First-principles data

| compound | system | theory | remark | transition level above valence band of amorphous Si3N4 (+1/0) [eV] |
|---|---|---|---|---|
| an N vacancy near the interface of SiO2 on Si3N4 | 6.2 Å into the amorphous Si3N4 from interface 2, at a site bonded to 3 Si | TASK | one site in one model; a nearby site is lower; a lower state of another sort isn't counted; the same calculation in HSE06 missed its lab check | 1.13 |